{"formula": "Cr3MnB8", "sg": "Pm", "case": "(111) surface", "xc": "DFT (r2SCAN)", "surface energy [J/m2]": 2.3}
{"formula": "monoclinic STeZr(001)", "sg": "P21/m", "xc": "r2SCAN+rVV10", "surface energy [J/m2]": 0.1}
{"formula": "Tl2PbBiIn3S8", "sg": "C2/m", "case": "(001) surface, another cut", "xc": "DFT (r2SCAN)", "remark": "may be polar", "surface energy [J/m2]": 0.5}
{"formula": "monoclinic Cs2Hf3O8(100)", "sg": "P21/m", "xc": "DFT (r2SCAN)", "surface energy [J/m2]": 0.1}